First-principles data

DFT-r2SCAN predicts that chlorine trapped by the vanadium vacancy in V2AlC (P6_3/mmc) (Cl coordinated by 3 V, one Al displaced from its lattice site onto the V sublattice, vacancy formation energy included, referenced to Cl2 gas and elemental V) (remark: not checked against measurements) has a heat of solution without zero-point correction of 3.46 eV and a solution energy E_sol including zero-point energy of 3.49 eV.

DFT-r2SCAN gives amorphous Ir45Ta55 with one added Sn atom (optimized from starting points in the largest free-volume pockets, avg. over sites) (remark: not checked against measurements; a learned potential made the glass) an insertion energy relative to bulk Sn of 0.84 eV.

optB86b-vdW on r2SCAN geometries predicts that an Ir-for-Ru substitution in RuSi (Pm-3m) (Δμ_i ≤ 0 and vacancy E_f ≥ 0 as the only bounds on the rich limits, no limits from other compounds) (remark: not checked against measurements) has a heat of solution of bulk iridium at the Ru-rich limit of -0.09 eV and a heat of solution of bulk iridium at the Si-rich limit of -0.69 eV.

RPBE on r2SCAN geometries gives Au on Sc's site in ScAl (Pm-3m) (rich limits set by the pure elements or spontaneous vacancies, ignoring other compounds) (remark: not checked against measurements) a heat of solution of bulk gold at the Sc-rich limit of 0.24 eV and a heat of solution of bulk gold at the Al-rich limit of -0.63 eV.

DFT-r2SCAN gives interstitial C in Ru2Al3 (I4/mmm) (most stable position, C coordination: 2 Al + 4 Ru, C precursor: CH4, by-product: H2) (remark: not checked against measurements) a heat of solution without zero-point correction of 3.10 eV and a solution energy E_sol including zero-point energy of 2.55 eV.

optB86b-vdW on r2SCAN geometries predicts that an Os-for-C substitution in Ti2CN (I4_1/amd) (alloy with an ordered atomic arrangement) (remark: not checked against measurements) has a dissolution energy of Os with bulk Os and diamond as reference states of 7.70 eV.

optB86b-vdW on r2SCAN geometries predicts that a Sc-for-Al substitution in TiAl3 (I4/mmm) (lowest-energy inequivalent site, rich limits bounded by the elemental phases or spontaneous vacancy formation, competing compounds not considered) (remark: not checked against measurements) has a heat of solution of bulk scandium at the Ti-rich limit of -0.09 eV and a heat of solution of bulk scandium at the Al-rich limit of 0.45 eV.

PBEsol on rescaled r2SCAN geometries predicts that interstitial H in TiTaN2 (I4_1/amd) (lowest-energy configuration, first shell of H: 2 Ta + 2 Ti + 4 N, with respect to isolated H2) (remark: not checked against measurements; the real crystal is probably full of vacancies, unlike this ideal one) has a heat of solution without zero-point correction of 2.33 eV and a ZPE-corrected solution energy (ZPE from r2SCAN) of 2.48 eV.